First-principles data

We ran r2SCAN on Pt₂GaCrO₈ [Cmmm] and found that its volume-normalized absorption cross section of a small nanosphere in water (400–700 nm) is 6.5 μm²/μm³ and its volume-normalized absorption cross section of a small nanosphere in water (700–1350 nm) is 8.4 μm²/μm³.

When Y₂Pt₆B [P3̄m1] is calculated with r2SCAN, the product of resistivity and electron mean free path along the least favourable axis is 52.7 ×10⁻¹⁶ Ω m².

When BiHgO₂Br [P2₁/m] is calculated with r2SCAN+rVV10, the electron effective mass at 4° from the normal to the bc plane is 0.44 mₑ, the electron effective mass along b is 1.1 mₑ and the effective mass mn* for electrons 4° away from the c axis is 1.2 mₑ.

We ran r2SCAN on Mg₄Cu₃Ag [P4/mmm] and found that its R at λ = 450 nm is 82 %, its R at λ = 550 nm is 82 %, its R at λ = 633 nm is 73 % and its R at λ = 650 nm is 71 %.

We ran r2SCAN+rVV10 on C₁₇H₈F₃N₅ [P1̄] and found that its E above hull is 384 meV per atom, its cohesion energy is 5.41 eV atom⁻¹ and its density is 1.60 g/cm3.

When Fe₂Pd₅Pt₅ [C2/m] is calculated with r2SCAN, the C11 is 286 GPa, the C12 is 186 GPa, the C13 is 178 GPa, the C22 is 278 GPa, the C23 is 190 GPa and the C33 is 278 GPa.

When Al₆C₃N₂ [R3̄m] is calculated with HSE06+SOC, the effective DOS Nv (T = 300 K) is 1.9e+20 per cm³.

When PtAu(SO₄)₂ [C2/m] is calculated with r2SCAN, the separation of the two highest valence bands in the VBM spin channel is 0.02 eV.